Computed values

r²SCAN on r²SCAN+rVV10 geometries predicts that an F atom (bonded to Cl; accepting an H bond from O; one of 3 alike) of intact adsorbed ClF3 on Si0.5Ge0.5(100), with OH on each dimer's Si and H on its Ge, on alternate sides of the row (coverage 0.82 per nm²) (remark: one random arrangement of the alloy; at best metastable, as a reacted form is lower; less sure, as electrons probably drifted into a level that the hole pulls down) has a Bader charge of F (with the core hole, counting its charge) of 0.04 e and an adsorbate's gain of Bader electrons with the core hole (which overstates the charge transfer) of 0.36.